Computed values

PET-MAD-S 1.6 (machine-learned potential) gives YScNb₂Ge₂ [P4mm] (remark: doubtful: the cell is unstable against strain in DFT) an elastic modulus C11 of 115.1 GPa, an elastic modulus C12 of 120.4 GPa, an elastic modulus C13 of 49.23 GPa, an elastic modulus C33 of 157.8 GPa and an elastic modulus C44 of 58.49 GPa. r2SCAN+rVV10 predicts that MoSi2-type Ti₂Pd [I4/mmm] ((110) in-plane biaxial strain of +1.5%) has a D(E) averaged from about 0.2 eV below to about 0.2 eV above EF of 0.605 states/eV per atom and a mean Fermi velocity ⟨vF⟩ of 4.362 10⁵ m/s.